Computed values

When Ti8CuAgZn2 (I4/mmm) is calculated with hybrid DFT (HSE06), the volume per atom is 16 A^3/atom.